DFT results

| compound | case | theory | zinc-67 nuclear quadrupole coupling constant (NQCC) [MHz] | Voronoi spin population of the atom [electrons] |
|---|---|---|---|---|
| wurtzite zinc oxide | Pt-on-Zn substitution, charge -1, spin 1/2, about Cs symmetry, nucleus: Zn with 4 O at 1.95 to 2.02 Å, 3.73 Å from the atom with the most spin | DD-PBE0 on HSE06 geometries | 9.87 | 0.007 |